Computed values

RhMnBaP2 in I-4m2 by MACE-MPA-0 (machine-learned potential) (remark: without LO-TO splitting) → maximum zone-center phonon frequency (no LO-TO splitting) 305 cm⁻¹
Al2In2As3Sb in R3m by GFN1-xTB (tight binding) (remark: without LO-TO splitting) → maximum zone-center phonon frequency (no LO-TO splitting) 323 cm⁻¹
Na2GeBr2Cl2 in Cmmm by DFT (PBEsol) (remark: without LO-TO splitting) → maximum zone-center phonon frequency (no LO-TO splitting) 211 cm⁻¹
KB3S5 in P1, -2.4% uniaxial strain along [010] by DFT (r2SCAN) (remark: without LO-TO splitting) → maximum zone-center phonon frequency (no LO-TO splitting) 975 cm⁻¹
Zr2PdAs3 in P-4m2 by hybrid DFT (HSE06) (remark: without LO-TO splitting) → maximum zone-center phonon frequency (no LO-TO splitting) 235 cm⁻¹
Sn3Ge2Si in P3m1 by GFN1-xTB (tight binding) (remark: without LO-TO splitting) → maximum zone-center phonon frequency (no LO-TO splitting) 351 cm⁻¹
NiLaC2 in Amm2 by PET-OMAD-S (machine-learned potential) (remark: without LO-TO splitting) → maximum zone-center phonon frequency (no LO-TO splitting) 1378 cm⁻¹
B19′ TiNi, -2% uniaxial strain along [100] by hybrid DFT (HSE06) (remark: without LO-TO splitting) → maximum zone-center phonon frequency (no LO-TO splitting) 262 cm⁻¹
GaInSc2N4 in R-3m by DFT (PBEsol) (remark: without LO-TO splitting) → maximum zone-center phonon frequency (no LO-TO splitting) 628 cm⁻¹
SrNi2Cd in R-3m by DFT (PBEsol) (remark: without LO-TO splitting) → maximum zone-center phonon frequency (no LO-TO splitting) 244 cm⁻¹
CdCu2GeSeTe3 in Cm, -0.75% biaxial strain in the (001) plane by DFT (PBEsol) (remark: without LO-TO splitting) → maximum zone-center phonon frequency (no LO-TO splitting) 235 cm⁻¹
Ta2NbRh in P4/mmm by PET-OMat-S (machine-learned potential) (remark: without LO-TO splitting) → maximum zone-center phonon frequency (no LO-TO splitting) 228 cm⁻¹